With HSE12s, we obtain for the (10-11) GaNi$_{6}$Zn$_{8}$ surface [R-3, No. 148] (11.1 Å film) a vacuum work function of 4.18 eV.
Calculations on the (100) BeHg$_{3}$Te$_{4}$ surface [I-42m, No. 121] (6.3 Å film) with DFT-HSE06 yield a surface energy σ of 0.39 J m-2.
Calculations on a neutral zinc-site vacancy (VZn) (5-fold site) in AgGa$_{4}$La$_{2}$Zn$_{3}$ [P-4m2, No. 115] (30-atom cell, from the pure elements) with DFT-HSE06 (remark: doubtful: it includes the strain energy of another functional's geometry) yield a formation energy E$_{f}$ of 1.20 eV.
Calculations on the (001) surface of Ti4Nb2Mo [P-1] (18.1 Å film) with PET-OMAD-S (machine-learned potential) yield a surface energy σ of 2.00 J m-2.
Calculations on 1T-S$_{2}$V [P-3m1, No. 164] with HSE06+D3(BJ) yield a D(E) averaged from about 0.4 eV below to about 0.4 eV above E$_{F}$ of 0.057 states/eV per atom, a spin polarization P close to the Fermi level of 57.45 % and a largest on-site spin moment of 1.157 μ_B.
Calculations on Ga$_{2}$SeSi [I-42d, No. 122] with DFT-HSE06 yield a formation energy from the elements of -0.31 eV per atom.
With r2SCAN+SOC, we obtain for a platinum-for-rhodium substitution (PtRh) (8-fold site) in GaRh$_{4}$Sc$_{3}$ [R-3m, No. 166] (1 in 16) a D(E) averaged from about 0.4 eV below to about 0.4 eV above E$_{F}$ of 0.384 states/eV per atom.
Calculations on a neutral cobalt-on-platinum antisite defect (CoPt) in Ca$_{2}$CoNPt [P4/mmm, No. 123] (30-atom cell, from the pure elements) with GAM (remark: doubtful: it includes the strain energy of another functional's geometry) yield a formation energy E$_{f}$ of 2.57 eV.
Calculations on the (001) surface of UCrO4 [P21/c] (5.3 Å film) with DFT-HSE06 (remark: doubtful) yield an electron affinity (EA) of 2.74 eV.
With MACE-MPA-0 (machine-learned potential), we obtain for the (110) Co$_{4}$Pd$_{3}$ surface [Immm, No. 71] (10.5 Å film) a surface energy σ of 1.62 J m-2.
Calculations on ordered Ta$_{0.2}$Nb$_{0.8}$Mn [P4/mmm, No. 123] with PET-OMat-S (machine-learned potential) yield a K$_{0}$ of 212 GPa.
With r2SCAN+D3(BJ)-ATM, we obtain for a sheet of Au$_{2}$F$_{8}$Sn [P-1, No. 2] (1 layer) an ionization potential (IP) of 9.27 eV.
Calculations on the (0001) Au$_{4}$Zn surface [R-3m, No. 166] (11.4 Å film) with vdW-DF2 yield a D(E) averaged from about 0.2 eV below to about 0.2 eV above E$_{F}$ of 0.280 states/eV per atom.
With r2SCAN+D3(BJ)-ATM+SOC, we obtain for a bismuth-for-antimony substitution (BiSb) (next to 4 Ga) in AlAs$_{4}$Ga$_{5}$Sb$_{2}$ [P3m1, No. 156] (1 in 8) (remark: doubtful: it includes the strain energy of another functional's geometry) an energy of substitution of 0.68 eV.
With DFT-r2SCAN, we obtain for a (110) film of Au$_{2}$La (about 8 Å thick) a D(E) averaged from about 0.2 eV below to about 0.2 eV above E$_{F}$ of 0.725 states/eV per atom.
With DFT-HSE06, we obtain for a bismuth-for-lead substitution (BiPb) (site 2 of 2) in As$_{2}$NaPb$_{2}$Rb [P3m1, No. 156] (1 in 8) a computed electronic gap between occupied and empty levels of 0.000 eV.
With PBEsol+D3(BJ), we obtain for the (010) surface of SrMgH4 [Cmc21] (13.3 Å film) an ionization potential (IP) of 4.76 eV.
Calculations on a (10-10) film of NaSrBi (about 7 Å thick (on the ordered crystal's own axes)) with PBEsol+D3(BJ) yield an ionization potential (IP) of 3.16 eV.
With DFT-r2SCAN, we obtain for an arsenic-for-silicon substitution (AsSi) in CaCo$_{2}$GeSi [I4mm, No. 107] (1 in 5) an a-axis length of 3.898 Å, a c of 10.15 Å, an average distance from the dopant site to its 4 nearest neighbors of 2.291 Å and a relative change in volume per atom of 0.633 %.
Calculations on a lanthanum-for-thorium substitution (LaTh) in K$_{2}$Se$_{4}$SrTh [P2/m, No. 10] (1 in 4) with DFT-PBEsol yield a computed maximum gap around the Fermi energy of 2.145 eV and a computed electronic gap between occupied and empty levels of 0.000 eV.
Calculations on Ta2Mo4RuIr [Pmmm] with DFT-HSE06 yield a mean atomic volume of 15.6 Å3/atom.
With DFT-r2SCAN, we obtain for the (10-11) CaMg$_{3}$ surface [P6$_{3}$/mmc, No. 194] (11.8 Å film) a surface energy σ of 0.71 J m-2.
With PET-OMat-S (machine-learned potential), we obtain for IrRu$_{5}$Ti$_{8}$ [P1, No. 1] a K$_{0}$ of 190 GPa.
Calculations on the (110) CuMgNiSc surface [F-43m, No. 216] (4.4 Å film) with HSEsol yield a D(E) averaged from about 0.2 eV below to about 0.2 eV above E$_{F}$ of 0.632 states/eV per atom.
Calculations on Ti6CoS2 [P-62m] with MACE-MPA-0 (machine-learned potential) yield a frequency of the lowest Γ-point optical mode (negative values denote imaginary frequencies) of 102.5 cm-1.
With PET-MAD-S 1.6 (machine-learned potential), we obtain for CGe$_{6}$SiSn$_{4}$ [Cm, No. 8] an arithmetic mean of the Voigt and Reuss shear moduli of 37.26 GPa, a VRH Young's modulus of 93.31 GPa, a highest Gamma-point phonon wavenumber of the calculated cell of 558.0 cm-1, an alloy formation enthalpy from the Imm2 parent compounds Sn$_{2}$Ge$_{3}$C and Sn$_{2}$Ge$_{3}$Si of 4.154 meV per atom, a Poisson's ratio ν$_{H}$ in the Hill approximation of 0.252 and a polycrystalline longitudinal sound velocity of 4.525 km/s.
Calculations on the (100) surface of Ti6CN3 [P21/m] (8.0 Å film) with r2SCAN+rVV10 yield a vacuum work function of 3.37 eV.
With DFT-PBEsol, we obtain for Co2Cu2Al3 [I4mm] a D(E) averaged from about 0.4 eV below to about 0.4 eV above E$_{F}$ of 0.495 states/eV per atom, a spin polarization P close to the Fermi level of 2.80 % and a largest on-site spin moment of 0.248 μ_B.
Calculations on the (100) Co$_{4}$Ga$_{3}$Ta surface [I4/mmm, No. 139] (8.2 Å film) with HISS (remark: doubtful: it includes the strain energy of another functional's geometry) yield a surface energy σ of 1.47 J m-2.
Calculations on InNa$_{5}$S$_{4}$ [P2$_{1}$/m, No. 11] with DFT-HSE06 yield a formation energy from the elements of -1.14 eV per atom.
With DFT-PBEsol, we obtain for Co$_{2}$Si$_{2}$U [Fmmm, No. 69] a D(E) averaged from about 0.4 eV below to about 0.4 eV above E$_{F}$ of 1.660 states/eV per atom and a largest on-site spin moment of 1.294 μ_B.
With HSEsol, we obtain for CoMg$_{4}$ [C2/c, No. 15] (remark: doubtful: the run may have ended in a false, metastable or unconverged electronic or spin state) a D(E) averaged from about 0.4 eV below to about 0.4 eV above E$_{F}$ of 0.336 states/eV per atom, a spin polarization P close to the Fermi level of -15.35 % and a largest on-site spin moment of 1.605 μ_B.